Computed values

r²SCAN gives HW [P6_3/mmc, hexagonal] a net magnetic moment of 0.00 μB/atom.

r2SCAN+rVV10 gives Ac4GdS5 [I4/m, tetragonal] a calculated band gap of 0.00 eV.

r²SCAN predicts that CaNiSi3 [I4mm, tetragonal] has a resistivity at 300 K of a square wire 8 nm wide in r2SCAN of 28.9 μΩ cm.

r2SCAN+rVV10 predicts that Li2Be3Te4 [P-4m2] has a density of 4.60 g/cm³, an energy above competing phases of 100 meV/atom and a cohesive energy of 3.37 eV/atom.

HSE06 gives FHfN [Pbcm, orthorhombic] a calculated band gap of 3.16 eV.

r2SCAN+D4 gives FNZr [R-3m, rhombohedral] a lowest optical vibration at Γ of 158 cm⁻¹, a highest vibration at Γ, with the longitudinal shift of 787 cm⁻¹ and a least principal static permittivity of 5.75.

HSE06 gives C2LiN4Y [Pbcn, orthorhombic] a calculated least direct gap of 4.77 eV.

r2SCAN+rVV10 gives Be2C4Zr3 [R-3m, rhombohedral] a density of 5.68 g/cm³, an energy above competing phases of 50 meV/atom, a cohesive energy of 7.02 eV/atom and a states at Fermi level of 0.11 per eV per atom.